Simulation summary

compound & space group & functional & result \\
\hline
Ga4Ti2Hf & I4/mmm & DFT-r2SCAN & bulk modulus B0 126 GPa \\
Ga2BaSi2 & Cmcm & DFT-r2SCAN & DOS at the Fermi level 0.14 per eV per atom \\
C20H10Cl2N2 & C2/c & r2SCAN+rVV10 & average volume of carbon atoms by Bader partitioning 9.8 Å^3; average volume of hydrogen atoms by Bader partitioning 6.3 Å^3; average volume of nitrogen atoms by Bader partitioning 15.1 Å^3; average volume of chlorine atoms by Bader partitioning 29.5 Å^3 \\
MoRh3Pt12 & P4/mmm & DFT-r2SCAN & plasma energy ħω_p 4.46 eV; rms Fermi velocity ⟨v_F²⟩^(1/2) 2.91 ×10⁵ m/s; ρ·λ 8.34 ×10⁻¹⁶ Ω m²; minimum plasma frequency 3.29 eV; maximum Drude plasma frequency 4.94 eV; resistivity × MFP along the best axis 7.09 ×10⁻¹⁶ Ω m² \\
CoMn3B4 & Pm & DFT-r2SCAN & Co local moment 0.57 Bohr magnetons \\
AgPd2F6 & C2/m & DFT-r2SCAN & spin splitting between the valence band edges 0.05 eV; E_CBM(opposite spin) − E_CBM 1.25 eV \\
SnMoNb6 & Pm-3 & DFT-r2SCAN & ε2 at 3 eV excluding the intraband (Drude) term 18; ε2 at 5 eV excluding the intraband (Drude) term 10 \\
CoBaGe2 & Cmcm & DFT-r2SCAN & formation energy per atom -0.3 eV per atom \\
Zn3Au4AgBa2 & P-4m2 & DFT-r2SCAN & plasma energy ħω_p 4.70 eV; rms Fermi velocity ⟨v_F²⟩^(1/2) 7.19 ×10⁵ m/s; ρ·λ 16.9 ×10⁻¹⁶ Ω m²; minimum plasma frequency 3.90 eV; maximum Drude plasma frequency 5.05 eV; resistivity × MFP along the best axis 15.0 ×10⁻¹⁶ Ω m² \\
Fe2ZrHf & P4/mmm & DFT-r2SCAN & EFG Vzz (Hf) 1.56 ×10²¹ V/m²; quadrupole asymmetry parameter for hafnium 0.00; magnitude of the Hf quadrupole coupling constant 127 MHz; max. NQR freq. (Hf) 27.3 MHz; EFG Vzz (Zr) 1.84 ×10²¹ V/m²; quadrupole asymmetry parameter for zirconium 0.00 \\
NbScO4 & Pnc2 & r2SCAN shifted to the HSE06 gap & absorption threshold for vertical transitions at α = 1 μm⁻¹ 5.00 eV; calculated E_onset − Eg 0.08 eV; absorption threshold for vertical transitions at α = 10 μm⁻¹ 5.26 eV; optical absorption coefficient for vertical transitions at a wavelength of 589 nm 0.00 per μm; photovoltaic efficiency limit of a 0.5 μm film from direct optical transitions 0.0 % \\
Ba2SiSe4 & P21/c & r2SCAN+rVV10 & atomic volume 30 A^3/atom \\